{"compound": "Pt6Ag3Ni2Co", "space_group": "Pm", "method": "GGA-PBEsol", "average Pt-site bond length (first coordination sphere) [Å]": 2.774}